First-principles data

r2SCAN+rVV10 gives the palladium silver hydride Pd4Ag3H3 (R-3m, No. 166) a mean atomic volume of 11.7 Å³/atom.
r2SCAN+rVV10 predicts that the thallium gallium aluminum iodide TlGaAlI3 (P2_1/m, No. 11) has a density of 5.53 g/cm3, an energy above the lowest-energy combination of other phases of 269 meV/atom and an atomisation energy per atom of 2.57 eV/atom.
AMSET without the carriers' screening of phonons (r2SCAN's bands fitted to HSE06's, with spin-orbit coupling) predicts that the zinc gold indium telluride Zn2AuInTe4 (Pc, No. 7) (temperature: 300, bands: hse06, carriers: electrons, doping: 19) has an electron mobility at 300 K (AMSET) of 1291 cm²/(V s), a second-best-axis μ_n at 300 K computed with AMSET of 1225 cm²/(V s), a POP share of the total electron scattering rate at 300 K (pure crystal) of 97 %, a polar optical phonon scattering rate of electrons in the pure crystal at 300 K of 14.7 per ps, an electron mobility at n = 10¹⁹ cm⁻³ and 300 K (AMSET) of 537 cm²/(V s) and an n-type electrical conductivity from AMSET at a carrier density of 10¹⁹ cm⁻³ and T = 300 K of 861 S/cm.
r2SCAN predicts that Ba3LaAlSiO8 (Pc) (temperature: 300) has a c-axis κ_lat at 300 K from first-principles Boltzmann transport (r²SCAN) of 0.91 W/(m K).
r2SCAN+rVV10 predicts that the beryllium chloride BeCl2 (P4_2/nmc, No. 137) has a magnetization M of 0.00 Bohr magnetons per atom.
r2SCAN predicts that RhSbSe (Pca2_1, No. 29) has a density of 8.36 g/cm3, an energy above the lowest-energy combination of other phases of -129 meV/atom and an atomisation energy per atom of 4.14 eV/atom. Measurements on RhSbSe (pyrite-type derivative) find a density of 8.56 g/cm³ (298 K, ordered, X-ray density).
r2SCAN gives beta-MnB (110) an E_surf of 2.82 J m⁻².
PBEsol predicts that the tungsten boride W3B2 (Immm, No. 71) has a mean atomic volume of 11.6 Å³/atom.
PBEsol gives Mg3B5C (P-6m2, No. 187) a mean atomic volume of 9.1 Å³/atom.
r2SCAN, for the best-conducting or the mean polarisation gives the Na-Bi compound NaBi3 (Pmmm, No. 47) a lowest plasmon energy (best-conducting or mean polarization) of 4.66 eV.
r2SCAN predicts that epsilon-Hf3N2 has a density of 13.50 g/cm3, an energy above the lowest-energy combination of other phases of -28 meV/atom, an atomisation energy per atom of 7.34 eV/atom and a N(E_F) of 0.25 per eV per atom.
HSE06, of the electrons alone, at long wavelengths gives the lithium lutetium oxide LiLuO2 (I4_1/amd, No. 141) a birefringence magnitude of 0.015 and a refractive index n of 1.854.
r2SCAN predicts that the Ti-Mo-Cu compound Ti2MoCu (P4/nmm, No. 129) has a shear modulus of elasticity of 30 GPa and an elastic modulus (E) of 83 GPa.
HSE06+D3 gives LiBe3NOF8 (R3, No. 146) a theoretical E_g^dir of 4.81 eV, a density of 1.64 g/cm3 and an energy above the lowest-energy combination of other phases of 37 meV/atom.
r2SCAN predicts that SbS2 (C2/m, No. 12) has an ε_inf of 10.68.
r2SCAN gives Cs2AuPO4 (C2/m, No. 12) a mean atomic volume of 23.4 Å³/atom.
r2SCAN predicts that Tl2CuCdScTe4 (R3m, No. 160) (temperature: 300) has a largest eigenvalue of κ_lat (r2SCAN, phonon BTE, T = 300 K) of 0.85 W/(m K), an isotopically pure average lattice thermal conductivity at 300 K (r2SCAN, BTE) of 0.66 W/(m K), a four-phonon scattering rate of heat-carrying phonons normalized to their total rate at 300 K (Boltzmann equation, r2SCAN functional) of 20.8 %, a κ-weighted median phonon MFP (r2SCAN, BTE, 300 K) of 3.9 nm, a κ_L along a at 300 K (BTE, r2SCAN) of 0.85 W/(m K) and a component of the lattice thermal conductivity tensor along b at 300 K (DFT-r2SCAN, BTE) of 0.85 W/(m K).
r2SCAN gives the Mg-Ag-In compound Mg2AgIn (P4/mmm, No. 123) a bulk elastic modulus of 55 GPa.
r2SCAN predicts that V3GeC2 (P6_3/mmc, No. 194) has a current spin polarization (I_maj − I_min)/(I_maj + I_min) of 0.00 %, a smallest principal value of the plasma frequency tensor of 2.83 eV, a largest principal value of the plasma frequency tensor of 3.97 eV, a ρλ product of 11.5 10⁻¹⁶ Ω m², a (ρλ)_min (best transport axis) of 10.1 10⁻¹⁶ Ω m² and a ρλ figure of merit along the least favorable axis of 15.8 10⁻¹⁶ Ω m².
r2SCAN gives La6O8(O2) (P-31m) an ε_inf of 4.33, a lowest zone-centre optical mode frequency of -106 cm-1 and a highest Γ-point phonon frequency including LO–TO splitting of 981 cm-1.
r2SCAN, of the electrons alone, at long wavelengths predicts that smirnite (Bi2O2(TeO3)) has a birefringence magnitude of 0.065 and a refractive index n of 2.269. When it is measured, the refractive index is 2.35 (smirnite, at 589 nm, least principal value).
r2SCAN gives the scandium rhodium selenide ScRhSe (F-43m, No. 216) a shear modulus of elasticity of 39 GPa and an elastic modulus (E) of 107 GPa.
r2SCAN gives CuAu2TaTe4 (P-42m) a theoretical E_g^dir of 1.53 eV.
PBEsol, with HSE06's band energies gives B3 BeTe (carriers: both) a μ_h (best axis, full matrix elements) of 570 cm²/(V s), a hole weighted mobility μ_w (mobility × DOS mass^(3/2)) of 280 cm²/(V s), a momentum scattering time of holes of 130 fs, a thermopower magnitude at a hole density of 10¹⁸ cm⁻³ from the same model of 380 μV K⁻¹, an acoustic scattering fraction of the p-type resistivity ρ_ac/ρ (nearest 5%) of 30 % and a m*_DOS,h (HSE06 bands) of 0.63 m0.